Simulation summary

Formula	Symmetry	Method	CIE L*	CIE 1976 a* coordinate	b* (CIELAB color)	Chroma C*
rhombohedral Pt₂ThAc	R-3m	r2SCAN	90	-15	15	21
hexagonal Ga₃PdLa₃Ge₂	P-62m	r2SCAN	80	0.00	3	3